[HSE06] a Si vacancy with added 2 H near the interface of SiO2 on Si(001) (model 3), 3.4 Å into the Si from interface 1 (remark: one site in one model; includes a wider rearrangement of the stack; this method missed its lab check): thermodynamic transition level ε(+2/0) relative to the Si valence band maximum = 0.01 eV